How well do first-principles methods describe SrMnF6 (R-3m)?

### Lattice constant a
| source | value | notes |
|---|---|---|
| measured | 7.02 Å | BaGeF6 type, powder, X-ray diffraction |
| DFT (PBEsol) | 7.112 Å | calculated |
| HSE06 hybrid DFT | 7.176 Å | calculated |
| r2SCAN meta-GGA | 7.113 Å | calculated |

### Density
| source | value | notes |
|---|---|---|
| measured | 4.43 g/cm³ | BaGeF6 type, powder, X-ray density |
| HSE06 hybrid DFT | 4.204 g/cm³ | calculated |
| r2SCAN+U | 4.3 g/cm³ | calculated |
| DFT (PBEsol) | 4.327 g/cm³ | calculated |
| r2SCAN meta-GGA | 4.31 g/cm³ | calculated |

### Lattice constant c
| source | value | notes |
|---|---|---|
| measured | 6.78 Å | BaGeF6 type, powder, X-ray diffraction |
| HSE06 hybrid DFT | 6.816 Å | calculated |
| r2SCAN meta-GGA | 6.769 Å | calculated |
| DFT (PBEsol) | 6.742 Å | calculated |